First-principles data

[r2SCAN+rVV10] pristine Mo(110), reaction SiMe(NMe2)3 → C7H20N3Si* + H* (by C-H scission; SiMe(NMe2)3 = tris(dimethylamino)(methyl)silane), 1.12 nm² cell: atoms-in-molecules (AIM) charge of the reacting Mo atom at the transition state = 0.18 e, atoms-in-molecules (AIM) charge of the reacting C atom at the transition state = -1.02 e, atoms-in-molecules (AIM) charge of the reacting H atom at the transition state = -0.10 e
[r2SCAN-D4//ωB97X-D3(BJ)] dissociation of gaseous SiH(OSiH3) into SiH and SiH3O (remark: not checked against measurements): bond dissociation energy at 0 K = 5.04 eV
[r2SCAN+rVV10] antiparallel bilayer of HfS2 on H-MoTe2 sliding from AbA BaC to AbA CbA stacking, sites lettered from the bottom, anions in capitals, strained to a common lattice (remark: not checked against measurements; rough, as the gap is nearly or fully closed): shift in the vacuum electrostatic potential step, Δ(V_above − V_below) = -59.5 mV, out-of-plane 2D switchable polarisation (magnitude of ΔPz/2) = 0.264 pC/m, interlayer binding energy (in AbA CbA stacking) = 19.24 meV/Å², sliding barrier (out of AbA CbA stacking) = 18.21 meV per unit cell, sliding barrier per area (out of AbA CbA stacking) = 1.640 meV/Å², sliding energy barrier from AbA BaC stacking = 9.86 meV per unit cell
[harmonic transition-state theory on r2SCAN+rVV10//rev-vdW-DF2] surface reaction CH2CHCH2* → CH2CHCH* + H* on the Ni-terminated δ-Ni2Si(100) surface (axes b < a < c) (remark: the same calculation in rev-vdW-DF2 missed its lab check on barriers): base-10 logarithm of the forward reaction rate constant in s⁻¹ at 200 °C = 4.5, base-10 logarithm of the forward reaction rate constant in s⁻¹ at 300 °C = 5.9, base-10 logarithm of the forward reaction rate constant in s⁻¹ at 400 °C = 7.0, log10 of the reverse rate constant in s⁻¹ at 300 °C, per site at unit coverages = 10.2
[HSE06 on r2SCAN+rVV10 geometries] wurtzite AlN with Sc on 33.3% of the cation sites, (0001) film at +3% biaxial strain, one quasi-random Al32Sc16N48 cell, lowest unconstrained path found for polarization reversal in 48 formula units (remark: not checked against measurements): ferroelectric switching energy barrier = 38.5 meV per formula unit
[LAK ΔSCF on r2SCAN geometries] InGaZnO4 (amorphous), O atom (of a hydroxyl; neighbours Zn at 1.94 Å (which has 4 O), In at 2.09 Å (5 O); H at 0.972 Å; 0.97 Å from the defect) at interstitial H (charge +1; as a hydroxyl; nearest metals In at 2.6 Å, Ga at 2.7 Å, Zn at 2.7 Å, Zn at 2.8 Å and Ga at 3.0 Å) (remark: a learned potential made the glass; without the cell's charged background, about 0.2 eV higher per unit of positive charge): ΔBE(O 1s) relative to the O mean in the defect-free film = 1.20 eV
[a mean-field microkinetic model on r2SCAN+rVV10//rev-vdW-DF2 (worse than guessing on published processes)] AB-type thermal ALD of Ru on Ru(10-15) (A = Ru(C6H6)(chd), B = N2H4), doses: 10 Pa for 2 s then 100 Pa for 10 s, with 5 s purges, chd: 1,3-cyclohexadiene (remark: this model missed its lab check; every site acts as a step edge in the model; the precursor already loosens a ligand as it lands; the model has no sink for the precursor's carbon, so any that stays limits growth; self-limited growth, with solid C favoured): net GPC (Ru, 400 °C) = 1.1 atoms/nm²
[transition-state theory on r2SCAN+rVV10] Si(100)-(2×1):H with one H per dimer atom, reaction Si-H* + Ru(C6H6)(chd) → Si-Ru(C6H6)(chd·H)* (Ru(C6H6)(chd) = (benzene)(1,3-cyclohexadiene)ruthenium), 1.18 nm² cell, gas at 10 Pa (remark: this method missed its lab check on sticking probabilities; a lower path may exist; with estimated vibrations): kB T² d ln k/dT for the reaction from the adsorbed state at 250 °C = 1.37 eV, log10 of the first-order pre-exponential factor for reaction of the adsorbed species in s⁻¹ at 250 °C = 12.4, log10 of the rate constant from the adsorbed state in s⁻¹ at 250 °C = -0.8, log10 of the reverse rate constant in s⁻¹ at 250 °C = 1.2, log10(r_fwd / s⁻¹) per site at 250 °C, reverse reaction neglected = -9.5
[ωB97M-V//ωB97X-D3(BJ)] gas-phase dissociation PCl2(OtBu) → PCl2 + OtBu (remark: not checked against measurements): bond dissociation energy at 0 K = 3.72 eV
[optB88-vdW//rev-vdW-DF2] CH2CCHCCH2* → CH2CCHCCH* + H* step on the Si-terminated PtSi(011) slab (axes b < a < c) (remark: not checked against measurements): energy change of the surface reaction, each species adsorbed on its own = -0.11 eV
[r2SCAN-D4/SMD//B3LYP-D4] Si–O scission in Si(OH)3-OH(aq) by H3PO4 + H3O⁺, 3 further explicit waters, etchant at 1 mol/L, its parts already together, associative path (remark: this method missed its lab check; the change with temperature is unreliable): lg(k/s⁻¹) per bond from Eyring theory at 80 °C and c(preassociated etchant) = 1 mol/L = 4.7, lg(k/s⁻¹) per bond from Eyring theory at 160 °C and c(preassociated etchant) = 1 mol/L = 4.3
[transition-state theory on ωB97M-V//r2SCAN+rVV10 with a CCSD(T) cluster correction] hydrogen-terminated Si(001)-2×1 surface, reaction GeH4(g) + H* → GeH3* + H2(g) (exchange with a surface group; the molecule's Ge atom gives one of its own H atoms to the leaving group, and takes the surface's) at a surface Ge atom next to Si, 2.36 nm² cell (remark: not checked against measurements): log10 of the gas-surface reaction rate in s⁻¹ per free site at a reactant gas pressure of 1 Torr and 400 °C = -10.0, log10 of the gas-surface reaction rate in s⁻¹ per free site at a reactant gas pressure of 1 Torr and 600 °C = -6.5, log10 of the gas-surface reaction rate in s⁻¹ per free site at a reactant gas pressure of 1 Torr and 800 °C = -4.2, log10 of the gas-surface reaction rate in s⁻¹ per free site at a reactant gas pressure of 1 Torr and 1000 °C = -2.7, base-10 logarithm of the rate constant (s⁻¹) at 400 °C, with the adsorbed state as the initial state = -2.6, base-10 logarithm of the rate constant (s⁻¹) at 600 °C, with the adsorbed state as the initial state = 1.1